PtSnBr4Cl2 (space group P1, No. 1)
functional: rev-vdW-DF2
formation energy: -0.6 eV per atom

KMoO2(AsO4) (space group P-1, No. 2)
functional: r²SCAN+rVV10
formation energy: -1.9 eV per atom

Cs8Co2S5Br3 (space group Cm)
functional: r²SCAN+rVV10
formation energy: -1.3 eV per atom

ordered AgSn0.5Si0.5Se2 (space group I222, No. 23)
functional: r²SCAN+rVV10
formation energy: -0.3 eV per atom

CsCoO2 (space group Cc, No. 9)
functional: r²SCAN+U
formation energy: -1.3 eV per atom

zavaritskite (BiOF) (space group P4/nmm)
functional: DFT-HSE06
formation energy: -1.8 eV per atom

SrCuScTe3 (space group Cmcm, No. 63)
functional: r²SCAN+rVV10
formation energy: -1.3 eV per atom

Li2Zr6Ru3Cl6 (space group R-3, No. 148)
functional: r²SCAN+rVV10
formation energy: -1.2 eV per atom

ZrTaRu2 (space group Fm-3m, No. 225)
functional: DFT-r2SCAN
formation energy: -0.5 eV per atom

alpha-lithium gallate (space group R-3m, No. 166)
functional: DFT-PBE
formation energy: -1.9 eV per atom

BaCdO2 (space group Pnma, No. 62)
functional: r²SCANh
formation energy: -2.0 eV per atom

Li4ZnF6 (space group R3)
functional: DFT-r2SCAN
formation energy: -3.0 eV per atom